Calculated properties

orthorhombic BaCaCdSb2 (Cmc21), temperature: 600 K by r2SCAN+rVV10 => median free path (heat carriers) 12 nm, median speed (heat carriers) 1.7 km/s, median lifetime (heat carriers) 6.0 ps